| Compound | Space group | Case | Method | Remark | Result |
|---|---|---|---|---|---|
| 4H-elemental silver | - | [0001]–[11-20] shear strain: +3% | EAM (force field) | - | ΔE vs. the undeformed cell 1.121 meV/atom; shear stress component 0.693 GPa |
| HfTi<sub>2</sub>SiO<sub>8</sub> | Pmmm, no. 47 | under 2.5 GPa | GGA-PBEsol | - | volume 10 A^3/atom |
| InGa<sub>3</sub>P<sub>2</sub>As<sub>2</sub> | Pmm2, no. 25 | +1% (001) biaxial strain | GGA-PBEsol | - | maximum distance from As to its first-shell neighbors 2.594 angstrom; relative change in the (001) interplanar spacing -0.962 % |
| Pb<sub>3</sub>Zr<sub>2</sub>O<sub>7</sub> | I4/mmm, no. 139 | - | WC | - | electron effective mass m* 0.41 m₀ |
| Pd<sub>3</sub>Ni<sub>3</sub>Mn<sub>2</sub>N<sub>2</sub> | P4mm, no. 99 | - | GGA-PBE | - | calculated bandgap 0.0 eV |
| Ag<sub>6</sub>ZnTl | P4/mmm, no. 123 | - | GGA-PBE | - | volume 19 A^3/atom |
| CaCu5-type YCo<sub>5</sub> | - | -2.25% [0001] uniaxial strain, lateral dimensions fixed | GGA-PBEsol | doubtful | ΔE vs. the undeformed cell 7.090 meV/atom |
| InGaPAs | R3m, no. 160 | +0.75% strain applied along the [0001] axis | GFN1-xTB (tight binding) | without LO-TO splitting | maximum zone-center phonon frequency (no LO-TO splitting) 314 cm⁻¹ |
| Na<sub>2</sub>VNbO<sub>6</sub> | Fm-3m, no. 225 | - | GGA-PBEsol | without LO-TO splitting | maximum zone-center phonon frequency (no LO-TO splitting) 917 cm⁻¹ |
| Fe<sub>2</sub>PtNi | P2/m, no. 10 | -0.75% (001) biaxial strain | PET-OMat-S (machine-learned potential) | - | ΔE vs. the undeformed cell 1.665 meV/atom; average in-plane normal stress (+ tensile, − compressive) -2.827 GPa |
| In<sub>2</sub>BiF | P4/nmm, no. 129 | - | SevenNet-l3i5 (machine-learned potential) | - | lowest zone-center optical phonon frequency (negative if imaginary) -72.45 cm⁻¹ |
| GeSi3 | Pm | - | Tersoff (force field) | - | volume 21 A^3/atom |